Calculated properties

BaGa4Se7 (space group Pc, monoclinic), S atom occupying a Se lattice site (site 7 of 7), 1 out of 14 / SevenNet-l3i5+D3(BJ) (machine-learned potential) / substitutional energy: -0.38 eV
MnP-type PtSi, (010) face, 5.4 Å thick film / PBEsol / D(E) averaged from about 0.2 eV below to about 0.2 eV above E_F: 0.391 states/eV per atom
Sn3S2Se4 (space group C2/m, monoclinic), 2D sheet, 1L / LDA / cleaving energy: 0.21 J/m^2
Mo4TeS3Se4, sheet / PBEsol (remark: doubtful) / IP: 5.20 eV
Sb2SeTe2 (space group R3m, rhombohedral), 2D sheet, 3 layers thick / r2SCAN+D4 (remark: doubtful) / electron affinity χ: 4.07 eV
perovskite-type RbNbO3 (space group Amm2), neutral O vacancy (next to 1 Nb), 30-atom cell, from the pure elements / WC (remark: doubtful: it includes the strain energy of another functional's geometry) / formation enthalpy: 4.70 eV
InGa4AlP6 (space group R3, rhombohedral), Cd atom occupying a Ga lattice site (site 1 of 2), 1 out of 8 / r²SCAN / a-axis lattice constant: 6.764 Å / lattice constant c: 19.54 Å / mean dopant–neighbour distance over the 4 closest atoms: 2.519 Å / ΔV_atom/V_atom: 1.662 %
SnSi2CGe2 (space group Imm2, orthorhombic), (100) face, 5.8 Å thick film / rev-vdW-DF2 / work function φ: 4.96 eV